Task: estimate the MACE-MPA-0 (machine-learned potential) result for an As-on-Ga substitution in chalcopyrite GaCuTe2 (1 in 8).
Answer: energy of substitution 1.58 eV

Task: estimate the mBEEF result for a Ta-on-Nb substitution (6-fold site) in V2Nb2C3 (space group R3m) (1 in 8) (remark: doubtful: it includes the strain energy of another functional's geometry).
Answer: energy of substitution -0.03 eV

Task: estimate the MACE-MPA-0 (machine-learned potential) result for an Al-on-Ga substitution (site 2 of 3) in Ga8CuMg2 (space group Cmmm) (1 in 24) (remark: doubtful).
Answer: energy of substitution 0.11 eV

Task: estimate the AM05 result for an In-on-Sc substitution in wolframite-type NbScO4 (1 in 4) (remark: doubtful: it includes the strain energy of another functional's geometry).
Answer: energy of substitution 5.05 eV

Task: estimate the r2SCAN meta-GGA result for a vanadium-on-Hf substitution in Pd9Hf2La (space group P4/mmm) (1 in 4) (remark: doubtful).
Answer: energy of substitution 2.62 eV

Q: What does PET-OMat-S (machine-learned potential) give for a Tl-on-In substitution in In2Y6N (space group Fm-3m) (1 in 8)?
A: The energy of substitution is 0.29 eV.

Q: What does DFT-LDA give for In substituting for Al (site 2 of 3) in MoAl5 (space group P6322) (1 in 30) (remark: doubtful: it includes the strain energy of another functional's geometry)?
A: The energy of substitution is 1.07 eV.

Q: What does r2SCAN meta-GGA give for a Pb-on-Al substitution in AlPt3 (space group Pm-3m) (1 in 8)?
A: The energy of substitution is 2.55 eV.

Q: What does DFT-LDA give for a Br-on-N substitution in CuBC4N4 (space group P-43m) (1 in 16) (remark: doubtful: it includes the strain energy of another functional's geometry)?
A: The energy of substitution is 3.47 eV.

Task: estimate the HSE06 hybrid DFT result for a Li-on-Pd substitution (next to 6 Ge, 2 Ni and 2 Pt) in Ni5Pd2PtGe8 (space group Pm) (1 in 4).
Answer: energy of substitution 0.90 eV

Task: estimate the HSE06 hybrid DFT result for a Se-on-Te substitution (next to 2 Bi, 3 K and 1 Sc) in BiScK2Te4 (space group P2/m) (1 in 16) (remark: doubtful: it includes the strain energy of another functional's geometry).
Answer: energy of substitution -0.41 eV

Task: estimate the r2SCAN meta-GGA result for an As-on-Se substitution (6-fold site) in Sc2Se3 (space group R-3m) (1 in 21) (remark: doubtful: it includes the strain energy of another functional's geometry).
Answer: energy of substitution 2.07 eV

Q: What does GGA-PBEsol give for Si substituting for Ga in ScZn2Ga2 (space group I4/mmm) (1 in 10)?
A: The energy of substitution is 0.08 eV.

Q: What does GGA-PBEsol give for a Mg-on-Ti substitution (6-fold site) in AlTi3C2 MAX phase (1 in 24)?
A: The energy of substitution is 3.83 eV.

Q: What does PET-OMat-S (machine-learned potential) give for Al substituting for Zn in CaZnGe (space group P63/mmc) (1 in 8)?
A: The energy of substitution is 0.25 eV.

Task: estimate the HSE06 hybrid DFT result for a Sc-on-Ge substitution in tetragonal MoGe2 (1 in 18).
Answer: energy of substitution -0.22 eV